Computed values

| Formula | Theory | Result |
|---|---|---|
| *CHCHC(O)CHC + *O → *CCHC(O)CHC + *OH on Ru(0001) | rev-vdW-DF2 | C-H distance in the transition state (breaking bond) 1.50 Å; H-O distance in the transition state (forming bond) 1.28 Å; magnitude of the transition state's imaginary frequency (rigid slab) 1634 cm-1; net Bader charge on the adsorbate in the transition state -1.95 e; zero-point correction to the forward barrier -0.14 eV |
| Co(CH2CHCH2)(ads) → Co(CH2CHCH)(ads) + H(ads) on the Co(0001) surface | rev-vdW-DF2 | C-H distance in the transition state (breaking bond) 1.69 Å; magnitude of the transition state's imaginary frequency (rigid slab) 812 cm-1; net Bader charge on the adsorbate in the transition state -0.38 e; zero-point correction to the forward barrier -0.16 eV |
| splitting of cyclo[CH2CH2CHCHCH] into cyclopentadiene and atomic hydrogen on copper (111) (all species adsorbed) | rev-vdW-DF2 | C-H distance in the transition state (breaking bond) 1.59 Å; magnitude of the transition state's imaginary frequency (rigid slab) 965 cm-1; net Bader charge on the adsorbate in the transition state -0.21 e; zero-point correction to the forward barrier -0.17 eV |
| elementary step CH3C(C)CH2* + * → CH3C(C)CH* + H* on Al3Ti(110) with Al termination | rev-vdW-DF2 | C-H distance in the transition state (breaking bond) 1.61 Å; magnitude of the transition state's imaginary frequency (rigid slab) 1136 cm-1; net Bader charge on the adsorbate in the transition state -2.89 e; zero-point correction to the forward barrier -0.23 eV |